DFT results

At the r²SCAN+rVV10 level, the reaction Si-O + H2 → Si-H + H-O of one molecule with one Si-O bond in a-Hf2Si2O5N2 (site selected as typical, Si–O distance 1.63 Å, first shell of 1 O and 3 N for the attacked Si and 2 Si for the leaving O, Si–O–Si = 132°) (remark: this method missed its lab check on reaction energies; a learned potential made the glass; the search is unsure in glasses with a metal; the attacked bond doesn't fully break) shows an energy change on reaction, starting from the free gas and the gas-free glass (negative when favoured) of 1.74 eV.
According to RPBE//r²SCAN+rVV10, the etch step (*N)2(*NH)SiF + HF(g) → (*N)2SiF2···*NH2 (HF adding across the Si-N back bond (to *NH)) on a-Si3N4 slab carrying 4.3 F and 4.3 NH per nm² of surface (reacting Si with initial Si–F 1.59 Å and Si–N 1.69, 1.80 and 1.84 Å, 1.16 nm² supercell) (remark: not checked against measurements; its edge-sharing tetrahedra may be unusually reactive; one patch of a glass that a learned potential made; one site of one small amorphous model; other bonds change too; the surface is metastable, as it has a lower form) has a reaction energy ΔEr (product relative to isolated reactants) of -2.61 eV.
According to r²SCAN+rVV10//rev-vdW-DF2, the elementary step CH3NCH2* → CH3NCH* + H* on D0₂₃-type ZrAl3(110) with Al termination (remark: not checked against measurements) has a reaction energy E_rxn, non-interacting separate adsorbates of -0.19 eV.
According to rev-vdW-DF2, the reaction SiI2N(CH3)2* → SiIN(CH3)2* + I* on Si-terminated HfSi(210) (axes b < c < a) (remark: not checked against measurements) has a reaction energy E_rxn, non-interacting separate adsorbates of -0.41 eV.